Heusler Pd₂LiGe (Fm3̄m)
functional: PBE
volume: 14.1 Å³/atom

NiCoSi₂Ge₂ (R3̄m)
functional: PET-OMat-S (machine-learned potential)
volume: 14.1 Å³/atom

Cd₆S₃SeTe₂ (P3m1)
functional: PW91
volume: 29.3 Å³/atom

La2NiSiSe6 (P4/mmm)
functional: r2SCAN
volume: 22.6 Å³/atom